Computed values

crystal, system, method, Si-Br distance at the transition state (a bond that the reaction forms) [Å], Si-H distance at the transition state (a bond that the reaction forms) [Å], scissile Br–H bond length in the transition structure [Å], TS bond distance of the Si–Si bond cleaved in the reaction [Å], lower bound on the imaginary frequency of the transition state [1/cm]
"Si(100)-(2×1), with one H on each dimer atom", "etch step (*Si)SiBr3 + HBr(g) → *SiH + SiBr4(g) (HBr breaking the last Si-Si back bond; once the site has reacted with 2 HBr), 1.18 nm² cell", r2SCAN+rVV10, 3.04, 2.41, 1.80, 2.92, 630